First-principles data

Within HSE06 hybrid DFT, O_C-O_C in 4H-silicon carbide (4H, charge state +1, S = 1/2, hh configuration on the C sublattice, approx. C1 symmetry) (remark: this charge is never the stable one) is found to have a total carbon spin population of 0.23 electrons, a total oxygen spin population of 0.09 electrons and a total silicon spin population of 0.69 electrons.